- SnPb4STe4 [C2/m], neutral Te vacancy defect (next to 3 Pb and 3 Sn), 30-atom supercell, referenced to the pure elements: PBEsol E_form 2.06 eV
- RbAgSiF6 [P312], neutral F interstitial, 27-atom cell, from the pure elements: PBEsol E_form -1.34 eV
- W4NbTa2 [Cm], neutral Nb-on-Ta antisite defect (14-fold site), 28-atom supercell, referenced to the pure elements: r2SCAN E_form 0.03 eV
- SnMnSb2O8 [Cmmm], neutral Mn-on-Sb antisite defect, 24-atom supercell, referenced to the pure elements: HSE06 (remark: not the ground state; doubtful: it includes the strain energy of another functional's geometry) E_form -0.08 eV
- InSc4Y2N7 [Imm2], neutral N vacancy defect (site 1 of 7), 28-atom supercell, referenced to the pure elements: r2SCAN+SOC (remark: doubtful: it includes the strain energy of another functional's geometry) E_form 2.75 eV
- CuRhTi [I4mm], neutral Ti vacancy defect, 27-atom supercell, referenced to the pure elements: HSE06 (remark: doubtful: it includes the strain energy of another functional's geometry) E_form 3.97 eV
- RuLa2Si [R3m], neutral Ru vacancy defect, 28-atom supercell, referenced to the pure elements: SG4 (remark: doubtful: it includes the strain energy of another functional's geometry) E_form 1.90 eV
- BaCs2I4 [C2/m], neutral Cs vacancy defect, 28-atom supercell, referenced to the pure elements: r2SCAN E_form 4.60 eV
- Sn2ZrHf2Se10 [P-3m1], neutral Se vacancy defect (site 4 of 5), 45-atom supercell, referenced to the pure elements: PET-OMat-S+D3(BJ) (machine-learned potential) E_form 3.08 eV
- Y3PtAl3Ge2 [P-62m], neutral Pt interstitial, 27-atom cell, from the pure elements: PBEsol E_form 1.94 eV
- Pd7Rh2 [P-31m], neutral Rh-on-Pd antisite defect (next to 6 Pd and 6 Rh), in the palladium-rich limit, using a cell of 27 atoms: rev-vdW-DF2 (remark: doubtful: it includes the strain energy of another functional's geometry) E_form -0.14 eV
- AlPSSe3 [P1], neutral S vacancy defect, 36-atom supercell, referenced to the pure elements: PET-OMat-S+D3(BJ) (machine-learned potential) E_form 1.82 eV
- Pd2PtSc5 [Fmmm], neutral Pd vacancy defect, 32-atom supercell, referenced to the pure elements: r2SCAN E_form 2.01 eV
- Ga5Al3Sb8 [Cm], neutral Sb-on-Ga antisite (site 3 of 5), 48-atom cell, from the pure elements: r2SCAN+D4 (remark: doubtful: it includes the strain energy of another functional's geometry) E_form 2.03 eV
- Ru2SnPbO6 [R3], neutral Ru vacancy defect (site 1 of 2), 30-atom supercell, referenced to the pure elements: r2SCAN (remark: doubtful: a reported test of magnetic order or of stability may not show what is said of it) E_form -0.41 eV
- InAgFr2Cl6 [Fm-3m], neutral Fr vacancy defect, 40-atom supercell, referenced to the pure elements: r2SCAN+D4 E_form 5.51 eV
- In6Ag3Sr2 [P31m], neutral In vacancy defect (10-fold site), 33-atom supercell, referenced to the pure elements: HSE06 (remark: doubtful: it includes the strain energy of another functional's geometry) E_form 1.13 eV
- MnNi2Zn [Fm-3m], neutral Zn vacancy, 32-atom cell, from the pure elements: PET-OMat-S (machine-learned potential) E_form 2.13 eV
- ZnCuIrY3Mg3 [P3], neutral C interstitial, 27-atom supercell, referenced to the pure elements: PBEsol E_form 0.81 eV
- Sr2Mg3GaSn4 [P-4m2], neutral Ga-on-Sn antisite (site 2 of 3), 30-atom cell, from the pure elements: r2SCAN (remark: doubtful) E_form 0.22 eV
- Y6C3Se2 [C2/m], neutral C vacancy defect (site 2 of 2), 33-atom supercell, referenced to the pure elements: r2SCAN E_form 1.66 eV
- Al2Pt4LaMg [R-3m], neutral La-on-Mg antisite defect, 32-atom supercell, referenced to the pure elements: PBEsol E_form 2.16 eV
- ZnSrSbF [P4/nmm], neutral Zn-on-Sb antisite defect, 32-atom supercell, referenced to the pure elements: rMS-RPBEl (remark: doubtful: it includes the strain energy of another functional's geometry) E_form 1.60 eV
- ordered YGa1.5Al1.5 [Pmmm], neutral Al-on-Y antisite defect, 32-atom supercell, referenced to the pure elements: r2SCAN E_form 3.03 eV